{"formula": "MoVS3Se", "case": "point defect I(S) (site 2 of 3) in a sheet, 8.33% I doping", "xc": "r2SCAN+SOC", "density of states within about 0.4 eV of the Fermi level [states/eV per atom]": 0.441}
{"formula": "wurtzite zinc(II) sulfide", "case": "point defect Ta(Zn), on 1 of 18 sublattice sites", "xc": "hybrid DFT (HSE06)", "remark": "doubtful: the moment doesn't fit the electron count, so bands are partly filled on this k-mesh", "calculated widest gap near the Fermi level [eV]": 1.863, "calculated gap between filled and empty levels [eV]": 0.000, "net spin moment of the cell [μB]": 2.752, "largest spin moment on one atom [μB]": 1.369, "observed": "undoped ZnS (2H, P63mc): band gap 3.91 eV (2 K, gap at Gamma)"}
{"formula": "Nb3IrPt2", "sg": "P4/mmm", "case": "(110) surface, 7.9 Å film", "xc": "DFT (r2SCAN)", "density of states within about 0.2 eV of the Fermi level [states/eV per atom]": 1.015}
{"formula": "Ti3GeC", "sg": "Cmcm", "xc": "vdW-DF2", "calculated band gap [eV]": 0.00}
{"formula": "InGa4PAs4", "sg": "Imm2, orthorhombic", "xc": "DFT-PBEsol", "formation energy [eV per atom]": -0.29}
{"formula": "MoIr2", "sg": "I41/amd, tetragonal", "case": "(101)-oriented surface, thickness t = 7.6 Å", "xc": "DFT (r2SCAN)", "density of states within about 0.2 eV of the Fermi level [states/eV per atom]": 1.001}
{"formula": "Sc2Zr2Ag", "sg": "I4/mmm", "case": "(110) surface, 6.7 Å film", "xc": "DFT-PBEsol", "work function [eV]": 3.41}
{"formula": "Cs2HfBrCl4I", "sg": "I4mm, tetragonal", "xc": "DFT (LDA)", "remark": "doubtful: it includes the strain energy of another functional's geometry", "energy of mixing from Cs2HfBr5I and Cs2HfCl5I in the I4mm structure [meV/atom]": -1.709}
{"formula": "NbTi2Mo2S10", "sg": "Cm, monoclinic", "case": "neutral point defect v(Ti) (site 2 of 2), 30-atom supercell", "xc": "r2SCAN+D3(BJ)", "remark": "doubtful: the cell, or its vacuum, may be too small for this result", "density of states within about 0.4 eV of the Fermi level [states/eV per atom]": 0.386}
{"formula": "Cs4PbGe3Sb4", "sg": "Cm, monoclinic", "xc": "hybrid DFT (HSE06)", "mean distance from Ge to its 3 nearest neighbours [Å]": 2.783, "mean distance from Pb to its 3 nearest neighbours [Å]": 2.955}
{"formula": "Cs2SnSb2", "sg": "C2/c, monoclinic", "case": "point defect Se(Sb), on 1 of 12 sublattice sites", "xc": "DFT-PBEsol", "net spin moment of the cell [μB]": 1, "largest spin moment on one atom [μB]": 0.072}
{"formula": "Pt4Cu3Al", "sg": "C2/m", "xc": "DFT (r2SCAN)", "density of states within about 0.4 eV of the Fermi level [states/eV per atom]": 0.409}
{"formula": "NaBGeO4", "sg": "I-4, tetragonal", "case": "(100)-oriented surface, thickness t = 12.1 Å", "xc": "hybrid DFT (HSE06)", "surface energy [J/m²]": 1.46}
{"formula": "MgHg3O2S2", "sg": "C2, monoclinic", "xc": "DFT (r2SCAN)", "shear modulus (Hill average) [GPa]": 12.72, "Young's modulus (Hill average) [GPa]": 36.08, "energy of mixing from Hg2OS and Mg2OS in the I-42d structure [meV/atom]": -8.003, "Poisson's ratio (Hill average)": 0.418, "longitudinal speed of sound in a polycrystal [km/s]": 3.480, "transverse speed of sound in a polycrystal [km/s]": 1.307}
{"formula": "Mg2MnI6", "sg": "P-31m, trigonal", "xc": "rVV10", "shear modulus (Hill average) [GPa]": 10.45, "Young's modulus (Hill average) [GPa]": 26.80, "elastic constant C11 [GPa]": 47.58, "elastic constant C12 [GPa]": 16.23, "elastic constant C13 [GPa]": 9.56, "elastic constant C33 [GPa]": 27.45}
{"formula": "Ti2FeIn", "case": "slab cut parallel to the (110) plane, around 8 Å in thickness, indices relative to the ordered structure's axes, outermost In exchanged for Ga", "xc": "DFT (r2SCAN)", "work function [eV]": 4.38}